Computed values

Q: What does hybrid DFT (HSE06) give for the (110) surface of ZnAl2GeN4 (I-42m) (ending in N over 2 Al, from the bulk band edges)?
A: The ionisation energy is 6.82 eV.

Q: What does DFT (r2SCAN) give for the lanthanum fluoride selenide (0001) surface (P63/mmc) (terminated by a half-occupied layer of Se, with LaF beneath, from the bulk band edges)?
A: The ionisation energy is 6.86 eV.